{"formula": "amorphous Al2O3 with 7.2×10¹⁴ OH/cm²", "case": "reaction [C4H4N]* + MoO2Cl2 → Cl* + [C4H4N]MoO2Cl at a full inhibitor layer of pyrrole (bound by pyrrole + OH* → C4H4N* + H2O; 2.7 per nm²), 1.11 nm² supercell, gas pressure 10 Pa", "xc": "transition-state theory on HSE06-D3(BJ)//r2SCAN+rVV10", "remark": "not checked against measurements; one patch of a glass that a learned potential made; the slab has a lower form; with estimated vibrations", "log10 of the forward rate constant from the adsorbed state (s⁻¹) at 400 °C": 2.3}
{"formula": "amorphous SiO2 with 4.1×10¹⁴ OH/cm²", "case": "reaction O-[C8H11O2Si]* + Hf(NMe2)4 → O-Hf(NMe2)3* + [C8H11O2Si]NMe2 (Hf(NMe2)4 = tetrakis(dimethylamido)hafnium) at a full inhibitor layer of trimethoxy(phenyl)silane (bound by SiPh(OMe)3 + H* → SiC8H11O2* + CH4O; 2.1 per nm²), 1.45 nm² supercell, gas pressure 10 Pa", "xc": "transition-state theory on rev-vdW-DF2//r2SCAN+rVV10", "remark": "not checked against measurements; one patch of a glass that a learned potential made; the slab has a lower form; with estimated vibrations", "log10 of the forward rate constant from the adsorbed state (s⁻¹) at 250 °C": -8.6}